Calculated properties

When the point defect Hf_Zr in monoclinic zirconium oxide [P2_1/c] (lowest-energy configuration for each charge state) is calculated with DD-r²SCAN (remark: not checked against measurements), the algebraically smallest eigenvalue of Pij, the elastic dipole tensor, in the 0 charge state (positive if the crystal expands) is -1.1 eV, the middle principal value of the elastic dipole tensor Pij at q = 0 (positive = expands the crystal) is -0.9 eV and the elastic dipole tensor, max. principal value (q = 0, > 0 for expansion) is -0.6 eV. When the (Va_Mg–Al_Mg) defect complex in periclase (magnesia) (lowest-energy state along the hop path) is calculated with PBEsol (remark: a rival form or path lies close; not checked against measurements), the lowest principal value of the elastic dipole tensor for q = -1, EF = E_VBM (positive = expansive) is -1.9 eV, the P2 (principal elastic dipole components ordered P1 ≤ P2 ≤ P3, positive = expansive), q = -1, EF = E_VBM is -1.9 eV and the maximum eigenvalue of the elastic dipole tensor Pij for q = -1 and EF = E_VBM (positive = expansive) is -0.7 eV. When the (Li_Zn–Ga_Zn) defect complex in indium gallium zinc oxide [P2/m] (ordered cation arrangement, most stable geometry at each charge q) is calculated with HSE06 (remark: the supercell may bias an open shell's anisotropy; not checked against measurements), the lowest principal value of the elastic dipole tensor for q = +1, EF = E_VBM (positive = expansive) is -5.7 eV, the P2 (principal elastic dipole components ordered P1 ≤ P2 ≤ P3, positive = expansive), q = +1, EF = E_VBM is -3.1 eV and the maximum eigenvalue of the elastic dipole tensor Pij for q = +1 and EF = E_VBM (positive = expansive) is 3.3 eV. When the point defect He_i in monoclinic hafnium dioxide [P2_1/c] (lowest-energy state along the hop path) is calculated with PBEsol (remark: not checked against measurements), the algebraically smallest eigenvalue of Pij, the elastic dipole tensor, in the 0 charge state (positive if the crystal expands) is 2.3 eV, the middle principal value of the elastic dipole tensor Pij at q = 0 (positive = expands the crystal) is 3.2 eV and the elastic dipole tensor, max. principal value (q = 0, > 0 for expansion) is 4.7 eV. When the (N_O–Mg_Hf) defect complex in ordered Hf0.5Zr0.5O2 [Pc] (ordered alloy, lowest-energy configuration for each charge state) is calculated with HSE06 (remark: the supercell may bias an open shell's anisotropy; not checked against measurements), the lowest principal value of the elastic dipole tensor for q = +2, EF = E_VBM (positive = expansive) is -1.6 eV, the P2 (principal elastic dipole components ordered P1 ≤ P2 ≤ P3, positive = expansive), q = +2, EF = E_VBM is 4.9 eV and the maximum eigenvalue of the elastic dipole tensor Pij for q = +2 and EF = E_VBM (positive = expansive) is 11.9 eV. We ran HSE06 on the point defect Va_O in rhombohedral lanthanum aluminum oxide (lowest-energy configuration for each charge state) (remark: rough, as the host's stress is far from linear; the supercell may bias an open shell's anisotropy; not checked against measurements) and found that its lowest principal value of the elastic dipole tensor for q = +1, EF = E_VBM (positive = expansive) is -3.3 eV, its P2 (principal elastic dipole components ordered P1 ≤ P2 ≤ P3, positive = expansive), q = +1, EF = E_VBM is 0.3 eV and its maximum eigenvalue of the elastic dipole tensor Pij for q = +1 and EF = E_VBM (positive = expansive) is 0.6 eV. When the point defect Bi_Hf in hafnon (hafnium orthosilicate) (lowest-energy configuration for each charge state) is calculated with HSE06 (remark: the supercell may bias an open shell's anisotropy; not checked against measurements), the algebraically smallest eigenvalue of Pij, the elastic dipole tensor, in the 0 charge state (positive if the crystal expands) is 11.1 eV, the middle principal value of the elastic dipole tensor Pij at q = 0 (positive = expands the crystal) is 11.1 eV and the elastic dipole tensor, max. principal value (q = 0, > 0 for expansion) is 13.0 eV. When the (Va_Si–C_Si) defect complex in diamond cubic elemental silicon [Fd-3m] (lowest-energy configuration for each charge state) is calculated with r2SCAN (remark: the spin is unsure), the algebraically smallest eigenvalue of Pij, the elastic dipole tensor, in the 0 charge state (positive if the crystal expands) is -31.2 eV, the middle principal value of the elastic dipole tensor Pij at q = 0 (positive = expands the crystal) is -16.1 eV and the elastic dipole tensor, max. principal value (q = 0, > 0 for expansion) is -4.7 eV. When the point defect Ta_i in alpha-germanium (lowest-energy state along the hop path) is calculated with PBEsol (remark: the same calculation in r2SCAN missed its lab check), the lowest principal value of the elastic dipole tensor for q = +1, EF = E_VBM (positive = expansive) is 6.9 eV, the P2 (principal elastic dipole components ordered P1 ≤ P2 ≤ P3, positive = expansive), q = +1, EF = E_VBM is 7.8 eV and the maximum eigenvalue of the elastic dipole tensor Pij for q = +1 and EF = E_VBM (positive = expansive) is 7.8 eV. When the (H_i–Si_Al) defect complex in α-aluminium oxide (lowest-energy configuration for each charge state) is calculated with DD-r²SCAN (remark: the pair may not be bound; not checked against measurements), the lowest principal value of the elastic dipole tensor for q = +2, EF = E_VBM (positive = expansive) is -6.8 eV, the P2 (principal elastic dipole components ordered P1 ≤ P2 ≤ P3, positive = expansive), q = +2, EF = E_VBM is -2.7 eV and the maximum eigenvalue of the elastic dipole tensor Pij for q = +2 and EF = E_VBM (positive = expansive) is 14.4 eV. When O on C's site in 4H-SiC [P63mc] (in its lowest form at each charge) is calculated with r2SCAN (remark: not checked against measurements), the algebraically smallest eigenvalue of Pij, the elastic dipole tensor, in the 0 charge state (positive if the crystal expands) is -8.1 eV, the middle principal value of the elastic dipole tensor Pij at q = 0 (positive = expands the crystal) is 3.0 eV and the elastic dipole tensor, max. principal value (q = 0, > 0 for expansion) is 17.0 eV. When the point defect Au_In in bixbyite indium sesquioxide [Ia-3] (lowest-energy configuration for each charge state) is calculated with DD-r²SCAN (remark: not checked against measurements), the lowest principal value of the elastic dipole tensor for q = +2, EF = E_VBM (positive = expansive) is -3.7 eV, the P2 (principal elastic dipole components ordered P1 ≤ P2 ≤ P3, positive = expansive), q = +2, EF = E_VBM is -3.7 eV and the maximum eigenvalue of the elastic dipole tensor Pij for q = +2 and EF = E_VBM (positive = expansive) is -0.7 eV. We ran DD-r²SCAN on the point defect P_Ga in zinc-blende gallium(III) phosphide (lowest-energy configuration for each charge state) (remark: not checked against measurements) and found that its algebraically smallest eigenvalue of Pij, the elastic dipole tensor, in the 0 charge state (positive if the crystal expands) is -3.7 eV, its middle principal value of the elastic dipole tensor Pij at q = 0 (positive = expands the crystal) is -3.7 eV and its elastic dipole tensor, max. principal value (q = 0, > 0 for expansion) is 5.9 eV. When interstitial Cl in Si2N2O [Cmc21] (in the lowest form on its migration path) is calculated with r2SCAN (remark: not checked against measurements), the lowest principal value of the elastic dipole tensor for q = -1, EF = E_VBM (positive = expansive) is 12.5 eV, the P2 (principal elastic dipole components ordered P1 ≤ P2 ≤ P3, positive = expansive), q = -1, EF = E_VBM is 15.7 eV and the maximum eigenvalue of the elastic dipole tensor Pij for q = -1 and EF = E_VBM (positive = expansive) is 16.1 eV. When the (Va_P–Va_In) defect complex in zinc-blende indium(III) phosphide (lowest-energy configuration for each charge state) is calculated with DD-r²SCAN, the lowest principal value of the elastic dipole tensor for q = +1, EF = E_VBM (positive = expansive) is 0.3 eV, the P2 (principal elastic dipole components ordered P1 ≤ P2 ≤ P3, positive = expansive), q = +1, EF = E_VBM is 1.7 eV and the maximum eigenvalue of the elastic dipole tensor Pij for q = +1 and EF = E_VBM (positive = expansive) is 4.2 eV. We ran r2SCAN on the point defect Mo_Ni in MnP-type nickel monosilicide (remark: not checked against measurements) and found that its lowest eigenvalue of the elastic dipole tensor (positive for lattice expansion) is 5.6 eV, its intermediate eigenvalue of the elastic dipole tensor (positive for lattice expansion) is 9.7 eV and its largest eigenvalue of the defect force-dipole tensor (positive when the defect expands the lattice) is 12.5 eV. We ran HSEsol on the (Va_O–As_Si) defect complex in quartz (silicon dioxide) [P3_221] (lowest-energy configuration for each charge state) (remark: not checked against measurements) and found that its lowest principal value of the elastic dipole tensor for q = -1, EF = E_VBM (positive = expansive) is -3.6 eV, its P2 (principal elastic dipole components ordered P1 ≤ P2 ≤ P3, positive = expansive), q = -1, EF = E_VBM is 0.6 eV and its maximum eigenvalue of the elastic dipole tensor Pij for q = -1 and EF = E_VBM (positive = expansive) is 5.3 eV. When a Rh vacancy neighboring substitutional vanadium in fcc metallic rhodium (lowest-energy state along the hop path) is calculated with RPBE (remark: a rival form or path lies close; the same calculation in PBEsol missed its lab check), the lowest eigenvalue of the elastic dipole tensor (positive for lattice expansion) is -8.9 eV, the intermediate eigenvalue of the elastic dipole tensor (positive for lattice expansion) is -8.9 eV and the largest eigenvalue of the defect force-dipole tensor (positive when the defect expands the lattice) is -8.3 eV. We ran DD-r²SCAN on a vacancy of O in rutile SnO2 [P42/mnm] (in its lowest form at each charge) (remark: not checked against measurements) and found that its lowest principal value of the elastic dipole tensor for q = +2, EF = E_VBM (positive = expansive) is -8.8 eV, its P2 (principal elastic dipole components ordered P1 ≤ P2 ≤ P3, positive = expansive), q = +2, EF = E_VBM is 6.7 eV and its maximum eigenvalue of the elastic dipole tensor Pij for q = +2 and EF = E_VBM (positive = expansive) is 9.8 eV. When Li on Be's site in wurtzite BeO [P63mc] (in its lowest form at each charge) is calculated with HSE06 (remark: not checked against measurements), the algebraically smallest eigenvalue of Pij, the elastic dipole tensor, in the 0 charge state (positive if the crystal expands) is 3.9 eV, the middle principal value of the elastic dipole tensor Pij at q = 0 (positive = expands the crystal) is 10.1 eV and the elastic dipole tensor, max. principal value (q = 0, > 0 for expansion) is 10.1 eV. When the (Va_N–P_N) defect complex in wurtzite gallium(III) nitride (lowest-energy configuration for each charge state) is calculated with DD-r²SCAN (remark: not checked against measurements), the algebraically smallest eigenvalue of Pij, the elastic dipole tensor, in the 0 charge state (positive if the crystal expands) is 10.1 eV, the middle principal value of the elastic dipole tensor Pij at q = 0 (positive = expands the crystal) is 11.7 eV and the elastic dipole tensor, max. principal value (q = 0, > 0 for expansion) is 24.1 eV. When the point defect Al_Ge in quartz-type germanium oxide (lowest-energy configuration for each charge state) is calculated with HSEsol (remark: the supercell may bias an open shell's anisotropy; not checked against measurements), the lowest principal value of the elastic dipole tensor for q = +1, EF = E_VBM (positive = expansive) is -0.3 eV, the P2 (principal elastic dipole components ordered P1 ≤ P2 ≤ P3, positive = expansive), q = +1, EF = E_VBM is 0.2 eV and the maximum eigenvalue of the elastic dipole tensor Pij for q = +1 and EF = E_VBM (positive = expansive) is 2.5 eV. When P on Si's site next to interstitial H in β-Si3N4 [P63/m] (in its lowest form at each charge) is calculated with HSE06 (remark: not checked against measurements), the algebraically smallest eigenvalue of Pij, the elastic dipole tensor, in the 0 charge state (positive if the crystal expands) is -6.1 eV, the middle principal value of the elastic dipole tensor Pij at q = 0 (positive = expands the crystal) is 6.4 eV and the elastic dipole tensor, max. principal value (q = 0, > 0 for expansion) is 10.1 eV. When interstitial S in zinc-blende SiGe [F-43m] (an ordered alloy, in the lowest form on its migration path) is calculated with HSE06 (remark: a rival form or path lies close; not checked against measurements), the algebraically smallest eigenvalue of Pij, the elastic dipole tensor, in the 0 charge state (positive if the crystal expands) is 3.5 eV, the middle principal value of the elastic dipole tensor Pij at q = 0 (positive = expands the crystal) is 5.7 eV and the elastic dipole tensor, max. principal value (q = 0, > 0 for expansion) is 24.2 eV. When the (Va_Ir–Mg_Ir) defect complex in fcc iridium [Fm-3m] (lowest-energy state along the hop path) is calculated with RPBE (remark: the same calculation in PBEsol missed its lab check), the lowest eigenvalue of the elastic dipole tensor (positive for lattice expansion) is -10.0 eV, the intermediate eigenvalue of the elastic dipole tensor (positive for lattice expansion) is -7.8 eV and the largest eigenvalue of the defect force-dipole tensor (positive when the defect expands the lattice) is -5.3 eV. When the point defect Co_La in A-lanthanum(III) oxide (lowest-energy configuration for each charge state) is calculated with r2SCAN (remark: the supercell may bias an open shell's anisotropy; not checked against measurements), the lowest principal value of the elastic dipole tensor for q = -2, EF = E_VBM (positive = expansive) is 0.0 eV, the P2 (principal elastic dipole components ordered P1 ≤ P2 ≤ P3, positive = expansive), q = -2, EF = E_VBM is 6.4 eV and the maximum eigenvalue of the elastic dipole tensor Pij for q = -2 and EF = E_VBM (positive = expansive) is 7.4 eV. We ran HSE06 on the (O_N–Mg_Al) defect complex in wurtzite aluminium nitride [P6_3mc] (lowest-energy configuration for each charge state) (remark: not checked against measurements) and found that its lowest principal value of the elastic dipole tensor for q = +1, EF = E_VBM (positive = expansive) is 3.8 eV, its P2 (principal elastic dipole components ordered P1 ≤ P2 ≤ P3, positive = expansive), q = +1, EF = E_VBM is 4.0 eV and its maximum eigenvalue of the elastic dipole tensor Pij for q = +1 and EF = E_VBM (positive = expansive) is 7.2 eV. When the point defect Va_In in CuAu-type In0.5Ga0.5As (ordered alloy, lowest-energy configuration for each charge state) is calculated with r2SCAN (remark: not checked against measurements), the lowest principal value of the elastic dipole tensor for q = -2, EF = E_VBM (positive = expansive) is -17.6 eV, the P2 (principal elastic dipole components ordered P1 ≤ P2 ≤ P3, positive = expansive), q = -2, EF = E_VBM is -9.9 eV and the maximum eigenvalue of the elastic dipole tensor Pij for q = -2 and EF = E_VBM (positive = expansive) is -3.7 eV. When Al on Ti's site next to N on O's site in anatase TiO2 [I41/amd] (in its lowest form at each charge) is calculated with r2SCAN (remark: not checked against measurements), the lowest principal value of the elastic dipole tensor for q = +4, EF = E_VBM (positive = expansive) is 13.8 eV, the P2 (principal elastic dipole components ordered P1 ≤ P2 ≤ P3, positive = expansive), q = +4, EF = E_VBM is 19.9 eV and the maximum eigenvalue of the elastic dipole tensor Pij for q = +4 and EF = E_VBM (positive = expansive) is 23.5 eV. When the point defect Ti_Al in theta-copper dialuminide is calculated with r2SCAN (remark: not checked against measurements), the lowest eigenvalue of the elastic dipole tensor (positive for lattice expansion) is -1.8 eV, the intermediate eigenvalue of the elastic dipole tensor (positive for lattice expansion) is 1.1 eV and the largest eigenvalue of the defect force-dipole tensor (positive when the defect expands the lattice) is 1.2 eV. We ran HSEsol on the (Va_C–N_C) defect complex in carbon [Fd-3m] (lowest-energy configuration for each charge state) and found that its lowest principal value of the elastic dipole tensor for q = +1, EF = E_VBM (positive = expansive) is -8.7 eV, its P2 (principal elastic dipole components ordered P1 ≤ P2 ≤ P3, positive = expansive), q = +1, EF = E_VBM is -8.7 eV and its maximum eigenvalue of the elastic dipole tensor Pij for q = +1 and EF = E_VBM (positive = expansive) is 12.9 eV. We ran RPBE on the (Va_Ta–Mo_Ta) defect complex in body-centered cubic tantalum metal (lowest-energy state along the hop path) (remark: the same calculation in PBEsol missed its lab check) and found that its lowest eigenvalue of the elastic dipole tensor (positive for lattice expansion) is -13.6 eV, its intermediate eigenvalue of the elastic dipole tensor (positive for lattice expansion) is -12.5 eV and its largest eigenvalue of the defect force-dipole tensor (positive when the defect expands the lattice) is -12.5 eV.